Computed values

compound  case  method  shortest Mo-Cu contact [Å]  Bader charge on the molybdenum solute [e]  dilation normal to the GB plane relative to the clean GB [Å]
Mo at the Σ3 (112) symmetric tilt boundary with a [1-10] tilt axis in fcc copper  substituting for Cu, 1.6 solute atoms per nm²  r²SCAN  2.56  0.58  0.04